Computed values

W4SSe7 (Cm)
functional: SCAN
remark: doubtful: it includes the strain energy of another functional's geometry
formation energy per atom: -0.55 eV atom⁻¹